Simulation summary

When orthorhombic RbW2O6 (space group Cmmm) is calculated with HSE, the density is 6.87 g/cm3 and the decomposition energy ΔE_d (compound minus competing phases) is 50 meV per atom.